Simulation summary

Sr7MnRu8F48 (P1)
functional: r²SCAN
average volume per atom: 13 Å^3/atom

Ba2S8Zr3 (C2/m, monoclinic)
functional: r²SCAN
average volume per atom: 28 Å^3/atom

Al4AsGa12P15 (R3m, rhombohedral)
functional: r2SCANh
average volume per atom: 20 Å^3/atom

O9Pr3Re2 (P-1, triclinic)
functional: r²SCAN
average volume per atom: 14 Å^3/atom

tin(II) oxalate (SnC2O4) (C2/c, monoclinic)
functional: r2SCAN+rVV10
average volume per atom: 13 Å^3/atom

Ba2BiNdO6 (C2/m, monoclinic)
functional: r²SCAN
average volume per atom: 17 Å^3/atom

Pt4Rh5 (I4/mmm, tetragonal)
functional: r²SCAN
average volume per atom: 14 Å^3/atom

NaNdPdO3 (C2/m)
functional: r²SCAN
average volume per atom: 14 Å^3/atom